## CoC4N2H8O4 [C2/m, No. 12], neutral missing C atom (3-fold site), simulation box of 38 atoms
DD-r2SCANH results
calculated largest energy gap near the Fermi level: 5.236 eV
calculated energy gap between occupied and unoccupied states: 5.236 eV
total spin magnetic moment of the cell: 6 μ_B
maximum spin magnetic moment on a single atom: 2.693 μ_B

## (1 1 0)-oriented TiTaMo2 surface [Cmcm, No. 63], thickness t = 10.3 Å
HSE03 results
work function Φ: 4.06 eV